Simulation summary

Mg3CdTe4 (space group P-43m), W on Mg's site, an ordered alloy
functional: DD-RSH-CAM
most positive stable charge: 2 e
lower limit of the stable charge states: -1 e

zirconium trialuminide (Al3Zr) (space group No. 139), freestanding 0.44 nm thick membrane with (101) surface orientation, made, D0_23 structure, 9-layer slab, both surfaces Al-terminated, cut plane 0.49 Å above the next Al layer, T = 300 K, current along [1-1-1]
functional: PBEsol on rescaled r²SCAN geometries
remark: not checked against measurements; the relaxation wasn't fully converged; functionals differ widely on its moments
Sharvin conductance per unit width with EF shifted by -0.2 eV: 2.77 G₀/nm
Sharvin conductance per unit width with EF shifted by -0.1 eV: 3.10 G₀/nm
Sharvin conductance per unit width with EF shifted by +0.1 eV: 2.77 G₀/nm
Sharvin conductance per unit width with EF shifted by +0.2 eV: 2.94 G₀/nm